| Compound | Space group | System | Functional | Remark | Result | measured |
|---|---|---|---|---|---|---|
| Sc2AlAs3 | P-6m2 | - | DFT-LDA | - | near-Fermi-level density of states (DOS, window half-width ≈ 0.2 eV) 0.201 states/eV per atom | - |
| ThPdSn | F-43m | - | r²SCAN+rVV10 | - | E_form -0.96 eV per atom | - |
| Nb3WNi4Si4 | Pm | - | MACE-MPA-0 (machine-learned potential) | - | bulk modulus K 216 GPa | - |
| Fe2GaO4 | Imma | -1% isotropic strain within the (100) plane | DFT (PBEsol) | - | net spin moment 0.08 μB/atom | unstrained Fe2GaO4 (spinel, Fd-3m): saturation moment per atom = 0.667 μB (slowly cooled) |
| B2 TiNi | Pm-3m | under 7.5 GPa pressure | rSCAN | doubtful: it includes the strain energy of another functional's geometry | enthalpy with the P-6m2 phase taken as zero -304.0 meV per atom | - |
| CuGaSeTe | I2_12_12_1 | +1% isotropic strain within the (001) plane | PET-MAD-S 1.6 (machine-learned potential) | without LO-TO splitting | ω_max(Γ) 217 cm-1 | - |
| HfZrSe2Te2 | Pm | +2% [010] uniaxial strain, lateral dimensions fixed | DFT-LDA | - | near-Fermi-level density of states (DOS, window half-width ≈ 0.2 eV) 0.185 states/eV per atom | - |
| Ge2InSbTe5 | P3m1 | +1% strain applied along the [11-20] axis | rev-vdW-DF2 | - | mean lateral strain ε_lat -0.366 % | - |
| Ti3CN2 | P2_1/m | -1% isotropic strain within the (001) plane | PET-OMat-S (machine-learned potential) | - | V/N 9.7 Å^3/atom | - |
| MnFeNi4Pt2 | P-4m2 | - | DFT (PBE) | - | E_form -0.20 eV per atom | - |
| VSnSe2S2 | P3m1 | - | rev-vdW-DF2 | - | near-Fermi-level density of states (DOS, window half-width ≈ 0.2 eV) 0.416 states/eV per atom; spin polarization around the Fermi energy 77.50 %; maximum local spin moment 1.179 Bohr magnetons | - |
| LiScS2 | R-3m | -2% isotropic strain within the (0001) plane | HSE06 hybrid DFT | - | theoretical E_gap 2.19 eV | - |
| HfZrVN3 | P-3m1 | - | DFT (PBEsol) | - | net spin moment 0.11 μB/atom | - |
| ordered In0.5Al0.5N | P-6m2 | - | DFT (PBE) | - | V/N 13.0 Å^3/atom | - |
| CaZrO2Se | P4/mmm | - | MACE-MPA-0 (machine-learned potential) | - | V/N 19.1 Å^3/atom | - |
| TaTi4C5 | R-3m | +3% [0001] uniaxial strain, lateral dimensions fixed | DFT (PBEsol) | - | near-Fermi-level density of states (DOS, window half-width ≈ 0.2 eV) 0.237 states/eV per atom; E(ε) − E(0) 14.26 meV per atom; applied uniaxial stress (σ > 0 for tension) 14.93 GPa | - |